GGA-PBEsol run on GdYPt2Bi2 [R3m], Zr substituting for Y, 1 in 4 finished: substitutional energy = 1.05 eV
GGA-PBE run on TiSiC₂ [P6₃mc], niobium substitutional on titanium, 1 of 8 replaced (remark: doubtful: it includes the strain energy of another functional's geometry) finished: substitutional energy = 0.81 eV
PET-OMat-S (machine-learned potential) run on SnGe₂O₆ [C2], tantalum substitutional on tin, 1 of 4 replaced finished: substitutional energy = -4.28 eV
GGA-PBEsol run on Ti8C5 [R-3m], O substituting for C (site 2 of 3), 1 in 10 finished: substitutional energy = -4.15 eV
PET-MAD-S 1.6 (machine-learned potential) run on Cu₂ZnO₄ [Fddd], silver substitutional on copper, 1 of 8 replaced finished: substitutional energy = 1.68 eV
DFT-LDA run on CdAl₂Se₄ (cadmium aluminum selenide) [I4₁/amd], mercury substitutional on cadmium, 1 of 4 replaced finished: substitutional energy = 0.66 eV
GGA-PBEsol run on CdZn₂S₃ [R3], chlorine substitutional on sulfur (site 4 of 4), 1 of 12 replaced (remark: doubtful: it includes the strain energy of another functional's geometry) finished: substitutional energy = 1.47 eV
PBE+D3(BJ) run on TiSSe [P3m1], bromine substitutional on selenium (site 3 of 3), 1 of 12 replaced finished: substitutional energy = -0.49 eV
PET-MAD-S 1.6 (machine-learned potential) run on WMoN₂ [P6₃/mmc], titanium substitutional on molybdenum, 1 of 8 replaced finished: substitutional energy = -3.03 eV
SevenNet-0 (machine-learned potential) run on Y₂Te₅ [P2₁/m], phosphorus substitutional on tellurium (site 4 of 5), 1 of 20 replaced (remark: doubtful: it includes the strain energy of another functional's geometry) finished: substitutional energy = 1.52 eV
GGA-PBEsol run on SnSi₇ [Amm2], bismuth substitutional on tin, 1 of 4 replaced finished: substitutional energy = 0.91 eV
PET-OMAD-S+D3(BJ) (machine-learned potential) run on Li₂NbBiO₆ [R3], lead substitutional on lithium (site 1 of 2), 1 of 14 replaced finished: substitutional energy = 0.92 eV
r²SCAN run on Cd₂SSe [Pm], arsenic substitutional on selenium (site 2 of 4), 1 of 8 replaced (remark: doubtful: it includes the strain energy of another functional's geometry) finished: substitutional energy = 2.27 eV
DFT-LDA run on CdMgSSe [Pmm2], arsenic substitutional on sulfur, 1 of 8 replaced (remark: doubtful: it includes the strain energy of another functional's geometry) finished: substitutional energy = 2.84 eV
DFT-LDA run on MnP-type nickel monosilicide, aluminum substitutional on silicon, 1 of 16 replaced (remark: doubtful: it includes the strain energy of another functional's geometry) finished: substitutional energy = 0.03 eV
GGA-PBE run on L12 Cu₃Pt, gold substitutional on copper, 1 of 24 replaced finished: substitutional energy = 0.28 eV
RPBE run on GaAl₄P₄As [Cm], sulfur substitutional on phosphorus (site 2 of 4), 1 of 12 replaced (remark: doubtful: it includes the strain energy of another functional's geometry) finished: substitutional energy = 0.63 eV
LAK run on B1 germanium carbide, nitrogen substitutional on carbon, 1 of 16 replaced (remark: doubtful: it includes the strain energy of another functional's geometry) finished: substitutional energy = -2.09 eV
r²SCAN run on Z-phase NbCrN, titanium substitutional on chromium, 1 of 8 replaced finished: substitutional energy = -0.76 eV
MACE-MPA-0 (machine-learned potential) run on Heusler MnNi2Sb [Fm-3m], Pd substituting for Ni, 1 in 16 finished: substitutional energy = -0.22 eV
MACE-MPA-0 (machine-learned potential) run on RuAl₂ [P4/mmm], gallium substitutional on aluminum, 1 of 16 replaced finished: substitutional energy = 0.30 eV
SevenNet-0 (machine-learned potential) run on GaAlPAs [P3m1], silicon substitutional on gallium (next to 3 As and 1 P), 1 of 8 replaced finished: substitutional energy = 0.56 eV
PET-OMAD-S (machine-learned potential) run on CsCl-type LaHg, scandium substitutional on lanthanum, 1 of 16 replaced finished: substitutional energy = 0.50 eV
GGA-PBEsol run on LiCu₃Al₄O₈ [C2], germanium substitutional on aluminum (site 1 of 3), 1 of 8 replaced finished: substitutional energy = 4.92 eV